Computed values

PET-MAD-S 1.6 (machine-learned potential) run on SiO₂ (space group No. 1), -1.2% biaxial strain in the (001) plane finished: elastic strain energy = 1.388 meV/atom, average in-plane stress (σxx + σyy)/2 (tensile > 0) = -1.039 GPa
revPBE run on CdHgSSe (space group No. 160), -2% biaxial strain in the (0001) plane finished: elastic strain energy = 6.221 meV/atom, average in-plane stress (σxx + σyy)/2 (tensile > 0) = -1.801 GPa
DFT (PBEsol) run on Hf₄C₃N (space group No. 65), +3% uniaxial strain along [100], other dimensions held (remark: doubtful) finished: elastic strain energy = 16.89 meV/atom
MACE-MPA-0 (machine-learned potential) run on Ni₃Fe (space group No. 139), +1.5% uniaxial strain along [110], other dimensions held finished: elastic strain energy = 2.674 meV/atom, uniaxial stress σ (positive in tension) = 4.978 GPa
PET-MAD-S 1.6+D3(BJ) (machine-learned potential) run on BaSrTi₂O₆ (space group No. 99), +1.6% biaxial strain in the (001) plane, other dimensions held finished: elastic strain energy = 7.697 meV/atom, average in-plane stress (σxx + σyy)/2 (tensile > 0) = 6.031 GPa
DFT (PBEsol) run on La2TiO5 (space group Pnma), -2% biaxial strain in the (010) plane finished: elastic strain energy = 6.870 meV/atom, average in-plane stress (σxx + σyy)/2 (tensile > 0) = -3.601 GPa
PET-MAD-S 1.6 (machine-learned potential) run on GeBi2Te4, sheet, +1% uniaxial strain along a shortest lattice vector finished: elastic strain energy = 0.508 meV/atom, uniaxial membrane stress (negative in compression) = 0.693 N/m
Buckingham (force field) run on anatase TiO2 (space group I41/amd), -3% biaxial strain in the (100) plane, other dimensions held finished: elastic strain energy = 30.68 meV/atom, average in-plane stress (σxx + σyy)/2 (tensile > 0) = -15.73 GPa
PET-MAD-S 1.6+D3(BJ) (machine-learned potential) run on W4S3Se5 (space group P3m1), +1% biaxial strain in the (0001) plane finished: elastic strain energy = 3.083 meV/atom, average in-plane stress (σxx + σyy)/2 (tensile > 0) = 2.527 GPa
DFT (PBEsol) run on In₂GaAs₃ (space group No. 119), +2.4% biaxial strain in the (001) plane finished: elastic strain energy = 7.118 meV/atom, average in-plane stress (σxx + σyy)/2 (tensile > 0) = 1.788 GPa
GFN1-xTB (tight binding) run on AlInGa4P4As2 (space group Cm), -2% biaxial strain in the (100) plane finished: elastic strain energy = 8.391 meV/atom, average in-plane stress (σxx + σyy)/2 (tensile > 0) = -3.027 GPa
DFT-LDA run on ordered Hf₀.₇₅Zr₀.₂₅O₂ (space group No. 38), -0.8% uniaxial strain along [010] (remark: doubtful: it includes the strain energy of another functional's geometry) finished: elastic strain energy = -0.084 meV/atom
MACE-MPA-0 (machine-learned potential) run on KYS2 (space group R-3m), +1.5% uniaxial strain along [1-100] finished: elastic strain energy = 1.354 meV/atom, uniaxial stress σ (positive in tension) = 1.104 GPa
Stillinger-Weber (force field) run on ordered Hg₀.₅Zn₀.₅S (space group No. 156), +3% biaxial strain in the (11-20) plane finished: elastic strain energy = 13.74 meV/atom, average in-plane stress (σxx + σyy)/2 (tensile > 0) = 2.966 GPa
rigid-ion Morse (force field) run on ZrO₂ (space group No. 29), +2.25% uniaxial strain along [001], other dimensions held finished: elastic strain energy = 8.696 meV/atom, uniaxial stress σ (positive in tension) = 10.72 GPa
DFT-LDA run on wurtzite MgO, +0.8% uniaxial strain along [11-20] finished: elastic strain energy = 0.287 meV/atom, uniaxial stress σ (positive in tension) = 0.959 GPa
DFT (PBEsol) run on FeCoNi (space group Amm2), +3% biaxial strain in the (001) plane, other dimensions held (remark: doubtful) finished: elastic strain energy = 24.79 meV/atom
PET-OMat-S (machine-learned potential) run on alpha-quartz GeO₂, +1.2% biaxial strain in the (0001) plane finished: elastic strain energy = 0.851 meV/atom, average in-plane stress (σxx + σyy)/2 (tensile > 0) = 0.795 GPa
MEAM (force field) run on Co3Mn (space group Pm-3m), -0.5% biaxial strain in the (001) plane finished: elastic strain energy = 0.410 meV/atom, average in-plane stress (σxx + σyy)/2 (tensile > 0) = -1.185 GPa
GFN1-xTB (tight binding) run on Al4SbAs3 (space group P-43m), +3% uniaxial strain along [001], other dimensions held finished: elastic strain energy = 5.537 meV/atom, uniaxial stress σ (positive in tension) = 2.569 GPa
PET-OMat-S (machine-learned potential) run on Ag2Al3 (space group P-3m1), -1.5% uniaxial strain along [0001] finished: elastic strain energy = 1.342 meV/atom, uniaxial stress σ (positive in tension) = -1.621 GPa
MACE-MPA-0+D3(BJ) (machine-learned potential) run on NaMnAs (space group No. 129), +2.4% biaxial strain in the (110) plane, other dimensions held finished: elastic strain energy = 5.673 meV/atom, average in-plane stress (σxx + σyy)/2 (tensile > 0) = 1.946 GPa
r2SCAN meta-GGA run on CsBa₂AsBr₂ (space group No. 187), +1.5% biaxial strain in the (0001) plane finished: elastic strain energy = 2.703 meV/atom, average in-plane stress (σxx + σyy)/2 (tensile > 0) = 0.687 GPa
DFT (PBEsol) run on Ti₂Si₃C₅ (space group No. 160), -1.2% biaxial strain in the (0001) plane finished: elastic strain energy = 4.537 meV/atom, average in-plane stress (σxx + σyy)/2 (tensile > 0) = -5.364 GPa
DFT (PBEsol) run on InGa₂AlO₆ (space group No. 146), +1.5% uniaxial strain along [0001], other dimensions held finished: elastic strain energy = 1.892 meV/atom, uniaxial stress σ (positive in tension) = 4.471 GPa
DFT (PBEsol) run on MgCdF4 (space group Cmmm), -3% biaxial strain in the (010) plane finished: elastic strain energy = 21.11 meV/atom, average in-plane stress (σxx + σyy)/2 (tensile > 0) = -8.649 GPa
r2SCAN+D3(BJ) run on ordered AlP₀.₅As₀.₅ (space group No. 156), +2.4% biaxial strain in the (0001) plane finished: elastic strain energy = 14.37 meV/atom, average in-plane stress (σxx + σyy)/2 (tensile > 0) = 4.315 GPa
MACE-MPA-0 (machine-learned potential) run on VFeC (space group No. 156), +1.6% uniaxial strain along [0001] finished: elastic strain energy = 1.442 meV/atom, uniaxial stress σ (positive in tension) = 3.054 GPa
MACE-MPA-0+D3(BJ) (machine-learned potential) run on Hg₂SnSe₄ (space group No. 82), -3% biaxial strain in the (001) plane finished: elastic strain energy = 7.683 meV/atom, average in-plane stress (σxx + σyy)/2 (tensile > 0) = -1.503 GPa
MACE-MPA-0 (machine-learned potential) run on TiSiC₂ (space group No. 156), -0.8% biaxial strain in the (11-20) plane finished: elastic strain energy = 1.065 meV/atom, average in-plane stress (σxx + σyy)/2 (tensile > 0) = -1.795 GPa
CHGNet 0.3.0 (machine-learned potential) run on Li₃Ag₃Sn₂ (space group No. 160), +1% uniaxial strain along [1-100], other dimensions held finished: elastic strain energy = 0.407 meV/atom, uniaxial stress σ (positive in tension) = 0.708 GPa
vdW-DF-cx run on HfTiSi2C4 (space group P3m1), -1.5% biaxial strain in the (0001) plane finished: elastic strain energy = 6.666 meV/atom, average in-plane stress (σxx + σyy)/2 (tensile > 0) = -5.816 GPa